DFT results

Compound, Space group, Functional, Shear modulus [GPa], Modulus of elasticity in tension [GPa], Poisson's ratio (μ), D_calc [g/cc], B [GPa], AU
ScPt9In2, P4/mmm, r²SCAN, 77.7, 209, 0.34, 17.5, 219, 0.26
Sr12Ag6Al, Im-3, r²SCAN, 9.5, 24.7, 0.30, 4.06, 20.4, 0.02
Br3 Cu2 Rb1, Cmcm, r²SCAN+rVV10, 8.9, 23.3, 0.31, 4.62, 18.1, 1.4
Sc2 Te4 V1, Cm, r²SCAN+rVV10, 31.5, 78.1, 0.24, 5.63, 49.9, 0.19
Mn2 Ni1 Se4, C2/m, r²SCAN, 30.5, 79.3, 0.30, 6.04, 65.8, 0.07
YMgPtAu, F-43m, r²SCAN, 16.2, 46.2, 0.43, 10.7, 104, 0.78
C10H12F6FeN4O6S2, P-1, r²SCAN+rVV10, 6.5, 16.8, 0.29, 1.86, 12.1, 1.8
Ag2 Cu1 N4 O12, P-1, r²SCAN, 6.4, 17.4, 0.37, 3.67, 17.1, 5.8